Calculated properties

crystal, space group, system, theory, remark, specific surface energy [J/m²]
CoHfGe2, "P4/nmm, #129", "(1 0 1) surface, 10.4 Å thick film", HSE06, doubtful: it includes the strain energy of another functional's geometry, 1.8
In3Pt2Ca3, "P-62m, #189", "(10-10) surface, 6.4 Å thick film", PBEsol, -, 1.0
Cd3BeTe4, "I-42m, #121", "(1 0 0) surface, 9.4 Å thick film", WC, doubtful: it includes the strain energy of another functional's geometry, 0.8
Hf2ZrC2N, P-3m1, "(10-10) surface, 11.3 Å film", r2SCAN+SOC, doubtful: it includes the strain energy of another functional's geometry, 4.0